DFT-PBE run on NiPd₃Ge₄ (space group Pm, monoclinic), -1.2% (001) biaxial strain finished: electronic density of states near the Fermi level (within about 0.2 eV) = 0.297 states/eV per atom, strain-induced change in total energy = 2.492 meV/atom, average in-plane normal stress (+ tensile, − compressive) = -1.998 GPa
DFT-PBEsol run on SnSi2CGe2 (space group Imm2), +1.2% biaxial strain in the (001) plane finished: electronic density of states near the Fermi level (within about 0.2 eV) = 0.231 states/eV per atom, strain-induced change in total energy = 2.129 meV/atom, average in-plane normal stress (+ tensile, − compressive) = 1.554 GPa